HSE06 on r2SCAN geometries run on a-In-Zn-O (cation ratio In:Zn = 5:1), In atom (with a share of the trapped electrons; neighbours O at 2.06, 2.22, 2.23 and 2.37 Å; nearest metal In at 2.93 Å; 1.95 Å from the defect) at an O vacancy holding one H (charge -1; as H on metal; the missing O was bonded to 3 In; nearest metals In at 1.7 Å, In at 1.9 Å, In at 2.3 Å, Zn at 3.0 Å and In at 3.8 Å) (remark: such values missed their lab check, which had only other elements; a learned potential made the glass; it may ionize in a larger cell; metals trap two of the electrons, and in HSE06 such forms are almost never as stable as charge +1) finished: C_Q(¹¹⁵In) = -199 MHz, EFG asymmetry parameter η = 0.87
LAK on r2SCAN geometries run on amorphous In-Ga oxide (In:Ga = 2:1), In atom (neighbours O at 2.20, 2.22, 2.29, 2.31 and 2.38 Å; H at 1.90 Å; nearest metal Ga at 3.31 Å; 1.9 Å from the defect) at an O vacancy holding one H (charge +1; as H on metal; the missing O was bonded to 4 In; nearest metals In at 2.2 Å, In at 2.2 Å, In at 2.4 Å, In at 2.6 Å and In at 3.6 Å) (remark: such values missed their lab check, which had only other elements; a learned potential made the glass) finished: C_Q(¹¹⁵In) = -73 MHz, EFG asymmetry parameter η = 0.81
r2SCAN with semicore states run on a-In-Ga-O (cation ratio In:Ga = 3:1), In atom (bonded to 5 O at 2.07 to 2.21 Å), defect-free, quenched sample 8 (remark: such values missed their lab check, which had only other elements; a learned potential made the glass) finished: C_Q(¹¹⁵In) = 233 MHz